Computed values

At the r2SCAN level, a V_Nb^× center in Ta5NbN3 (R3, no. 146) (36-atom supercell, referenced to the pure elements) shows a defect formation energy of 2.12 eV. According to r2SCAN+D3(BJ), a two-dimensional (2D) nanosheet of Sn2PtS4Se2 (Cm, no. 8) (2L) has a cleaving energy of 0.34 J/m2. According to HSE06, silver tetrathioarsenate (Pmn2_1, no. 31) (remark: doubtful) has a calculated largest E_g near the Fermi energy of 1.602 eV. At the r2SCAN level, an O_N center (next to 4 Ti and 2 Zr) in ordered Zr0.25Ti0.75N (I4/mmm, no. 139) (1 out of 16) shows a N(E) within ~0.4 eV of E_F of 0.433 states/eV per atom.